Computed values

Within RPBE//rev-vdW-DF2, Co(tmeda)Cl2 adsorbed on Co/Si-terminated CoSi2(110) (tmeda: tetramethylethylenediamine) (remark: the same calculation in rev-vdW-DF2 missed its lab check; some starts fell apart, so it may be short-lived) is found to have an E_ads (negative if bound) of -0.07 eV and a formation energy with Co(s), CH4(g), NH3(g), HCl(g) and H2(g) as reference species of 6.60 eV.
Within r2SCAN+rVV10//rev-vdW-DF2, Ni(EtCp)2 adsorbed on Al/Ni-terminated NiAl(110) precovered with 4.9 C2H5 per nm² (1.64 nm² cell) (remark: the same calculation in rev-vdW-DF2 missed its lab check on clean surfaces) is found to have an E_ads (negative if bound) of -0.79 eV and a change in E_ads with respect to the pristine surface (positive = less strongly bound) of 0.23 eV.
GaEt3 adsorbed on α-cristobalite SiO2(101) with 4.9 F per nm² (coverage 0.61 per nm², intact) was studied in rev-vdW-DF2//r2SCAN+rVV10 (remark: not checked against measurements), where its adsorption energy E_ads (negative = exothermic) equals -0.49 eV.
GaMe3 adsorbed on AlN(0001), with three F for every four top Al atoms (coverage 1.00 per nm², intact) was studied in HSE06-D3//r2SCAN+rVV10 (remark: not checked against measurements; the slab has an unscreened polarization field; at best metastable, as a reacted form is lower in r2SCAN+rVV10; a bond of the surface opens), where its adsorption energy E_ads (negative = exothermic) equals -2.53 eV.
Within rev-vdW-DF2, HCl adsorbed on Ru(0001) already carrying 9.8 O adatoms per square nanometre (1.02 nm² cell) (remark: this method missed its lab check on clean surfaces) is found to have an E_ads (negative if bound) of -0.64 eV.
Ta(NMe2)5 adsorbed on fluorinated wurtzite ZnO(10-10), with 11.9 F per nm² (coverage 0.50 per nm², intact) was studied in RPBE-D3//r2SCAN+rVV10 (remark: not checked against measurements; the gap nearly closes, so it's sensitive to the cell and method; the surface is metastable, as it has a lower form; a bond of the surface opens), where its adsorption energy E_ads (negative = exothermic) equals -1.95 eV.
Within RPBE//rev-vdW-DF2, CH3 adsorbed on Mo(321) already carrying 7.2 Cl adatoms per square nanometre (1.11 nm² cell) (remark: the same calculation in rev-vdW-DF2 missed its lab check on clean surfaces) is found to have an E_ads (negative if bound) of -1.62 eV and a change in E_ads with respect to the pristine surface (positive = less strongly bound) of 0.72 eV.
Within optB88-vdW//rev-vdW-DF2, AlH2(CH3) on the Al-terminated (110) surface of D0₂₃ ZrAl3 (remark: the same calculation in rev-vdW-DF2 missed its lab check) is found to have an E_ads (negative if bound) of -2.16 eV and a formation energy referenced to solid Al and gas-phase CH4 and H2 of -0.75 eV.
cyclo[C(CH2)CHCHCHCH] adsorbed on the Ir(211) surface bearing 3.7 O per nm² (1.09 nm² cell) was studied in RPBE//rev-vdW-DF2 (remark: the same calculation in rev-vdW-DF2 missed its lab check on clean surfaces), where its E_ads (negative if bound) equals -1.47 eV and its change in E_ads with respect to the pristine surface (positive = less strongly bound) equals 0.99 eV.
Ti(NMe2)4 adsorbed on hydroxylated rutile SnO2(110), with 4.7 terminal OH and 4.7 bridging OH per nm² (coverage 0.78 per nm², intact) was studied in r2SCAN+rVV10 (remark: not checked against measurements; the gap nearly closes, so it's sensitive to the cell and method; depends on the slab's thickness; at best metastable, as a reacted form is lower in r2SCAN+rVV10), where its adsorption energy E_ads (negative = exothermic) equals -0.90 eV.
Mo(C6H6)2 on Si-terminated tetragonal MoSi2(112) with 4.8 CH3 nm⁻² preadsorbed (1.65 nm² cell) was studied in optB88-vdW//rev-vdW-DF2 (remark: the same calculation in rev-vdW-DF2 missed its lab check on clean surfaces), where its E_ads (negative if bound) equals -0.75 eV and its change in E_ads with respect to the pristine surface (positive = less strongly bound) equals 0.40 eV.
H2O(ads) on Rh(211) with an initial acetylacetonate coverage of 1.7 per nm² (1.78 nm² cell, acac: acetylacetonate) was studied in r2SCAN+rVV10//rev-vdW-DF2 (remark: the same calculation in rev-vdW-DF2 missed its lab check on clean surfaces; the slab's lower magnetic state isn't used), where its E_ads (negative if bound) equals -1.02 eV.
SiH4 adsorbate on delta-Ni2Si(100) indexed with b < a < c, Ni termination, precovered with PF3 at 2.9 nm⁻² (1.05 nm² cell) was studied in rev-vdW-DF2 (remark: this method missed its lab check on clean surfaces), where its E_ads (negative if bound) equals -1.64 eV and its change in E_ads with respect to the pristine surface (positive = less strongly bound) equals 0.05 eV.
CH3 adsorbed on Si-terminated C54-TiSi2(111) precovered with 1.7 C6H6 per nm² (1.82 nm² cell) was studied in optB88-vdW//rev-vdW-DF2 (remark: the same calculation in rev-vdW-DF2 missed its lab check on clean surfaces), where its E_ads (negative if bound) equals -2.11 eV.
Within ωB97M-V//r2SCAN+rVV10, clean monoclinic ZrO2(-111) substrate after CF adsorption (coverage 0.75 per nm², intact) (remark: not checked against measurements; at best metastable, as a reacted form is lower in r2SCAN+rVV10; a bond of the surface opens) is found to have an adsorption energy E_ads (negative = exothermic) of -2.29 eV.
Si2Cl6 on Ni/Si-terminated NiSi(111) with 0.6 iPr-dad nm⁻² preadsorbed (1.54 nm² cell, iPr-dad: 1,4-diisopropyl-1,4-diazabutadiene) was studied in rev-vdW-DF2 (remark: this method missed its lab check on clean surfaces), where its E_ads (negative if bound) equals -0.66 eV.
Within RPBE-D3//r2SCAN+rVV10, acetylacetone (enol) adsorbed on GaN(10-10), with one OH on each top Ga and one H on each top N (coverage 1.01 per nm², intact) (remark: not checked against measurements) is found to have an adsorption energy E_ads (negative = exothermic) of -0.63 eV.
SF6 adsorbed on amorphous HfO2 with 6.7 F per nm² (coverage 0.84 per nm², intact) was studied in RPBE-D3//r2SCAN+rVV10 (remark: not checked against measurements; one small patch, and a learned potential made the glass; the surface is metastable, as it has a lower form), where its adsorption energy E_ads (negative = exothermic) equals -0.33 eV.
adsorbed WCl5 on the clean p(2×2)-reconstructed Si0.5Ge0.5(100) surface with buckled dimers (coverage 0.82 per nm², intact) was studied in HSE06-D3//r2SCAN+rVV10 (remark: the same calculation in r2SCAN+rVV10 missed its lab check; distant slab atoms move, so it may depend on the cell's size; one random arrangement of the alloy; at best metastable, as a reacted form is lower in r2SCAN+rVV10), where its adsorption energy E_ads (negative = exothermic) equals -2.84 eV.
Within ωB97M-V//r2SCAN+rVV10, CoCp(CO)2 adsorbed on bare GaAs(110) (coverage 0.74 per nm², intact) (remark: the same calculation in r2SCAN+rVV10 missed its lab check) is found to have an adsorption energy E_ads (negative = exothermic) of -0.79 eV.
Within RPBE//rev-vdW-DF2, SiH2I2 adsorbed on Si-terminated NbSi2(10-12) precovered with 9.1 Cl per nm² (1.53 nm² cell) (remark: the same calculation in rev-vdW-DF2 missed its lab check on clean surfaces; the surface itself rearranges; the layer rearranges into a lower form than its reference; it may split as it lands; the layer has a lower arrangement that the search missed; the search may have missed a lower arrangement of the layer; may include a further rebuilding of the surface) is found to have an E_ads (negative if bound) of 0.27 eV.
CO2 adsorbed on the bare (111) facet of Al (coverage 0.91 per nm², intact) was studied in r2SCAN+rVV10 (remark: this method missed its lab check; at best metastable, as a reacted form is lower in r2SCAN+rVV10), where its adsorption energy E_ads (negative = exothermic) equals -0.59 eV.
Within r2SCAN+rVV10//rev-vdW-DF2, single Cl atom on CoSi(100) (Co/Si termination) with 4.3 preadsorbed PF3 per nm² (1.17 nm² cell) (remark: the same calculation in rev-vdW-DF2 missed its lab check on clean surfaces; the slab's lower magnetic state isn't used) is found to have an E_ads (negative if bound) of -3.56 eV and a change in E_ads with respect to the pristine surface (positive = less strongly bound) of -0.01 eV.
Zr(NEtMe)4 adsorbed on bare Ti(0001) (coverage 0.64 per nm², intact) was studied in rev-vdW-DF2 (remark: the same calculation in r2SCAN+rVV10 missed its lab check; at best metastable, as a reacted form is lower in r2SCAN+rVV10), where its adsorption energy E_ads (negative = exothermic) equals -3.61 eV.
TiBr4 adsorbed on Si(111)-(1×1)-H with monolayer H termination of the top Si atoms (coverage 0.87 per nm², intact) was studied in RPBE-D3//r2SCAN+rVV10 (remark: not checked against measurements), where its adsorption energy E_ads (negative = exothermic) equals -0.42 eV.
H2O2/θ-TaN(0001) with a full monolayer of NH on the next-layer N positions (coverage 1.12 per nm², intact) was studied in vdW-DF2 (remark: not checked against measurements; an idealized termination), where its adsorption energy E_ads (negative = exothermic) equals -0.33 eV.
Within r2SCAN+rVV10, RuO4 adsorbed on the bare (100) facet of Cu (coverage 0.99 per nm², intact) (remark: this method missed its lab check) is found to have an adsorption energy E_ads (negative = exothermic) of -3.67 eV.
O2 adsorbate on a clean InAs(110) substrate (coverage 0.64 per nm², intact) was studied in ωB97M-V//r2SCAN+rVV10 (remark: the same calculation in r2SCAN+rVV10 missed its lab check; a bond of the surface opens), where its adsorption energy E_ads (negative = exothermic) equals -0.89 eV.
ZrCp(NMe2)3 adsorbed on bare Pd(111) (coverage 0.95 per nm², intact) was studied in rev-vdW-DF2 (remark: the same calculation in r2SCAN+rVV10 missed its lab check), where its adsorption energy E_ads (negative = exothermic) equals -2.66 eV.
SiH3Cl adsorbed on Si-terminated IrSi(011) (axes b < a < c) precovered with 8.9 Cl per nm² (1.57 nm² cell) was studied in RPBE//rev-vdW-DF2 (remark: the same calculation in rev-vdW-DF2 missed its lab check on clean surfaces), where its E_ads (negative if bound) equals 0.28 eV.
Within RPBE//rev-vdW-DF2, monatomic chlorine adsorbed on the (110) facet of CoAl terminated by both Al and Co after adsorption of 17.6 cobalt atoms per square nanometer (0.91 nm² cell) (remark: the same calculation in rev-vdW-DF2 missed its lab check on clean surfaces; may include the slab's own magnetism) is found to have an E_ads (negative if bound) of -3.39 eV and a change in E_ads with respect to the pristine surface (positive = less strongly bound) of -0.15 eV.
Within rev-vdW-DF2//r2SCAN+rVV10, InMe3 adsorbed on hydroxylated α-Al2O3(0001), with 5.1 terminal OH and 5.1 bridging OH per nm² (coverage 0.73 per nm², intact) (remark: not checked against measurements; partly dissociated, with a bond stretched by over 18%; a bond of the surface opens) is found to have an adsorption energy E_ads (negative = exothermic) of -0.87 eV.